First-principles data

LDA predicts that the Sc_Te defect in hexagonal GaTe (substituted fraction x = 1/16) (remark: doubtful: it includes the strain energy of another functional's geometry) has a substitutional energy of 1.4 eV.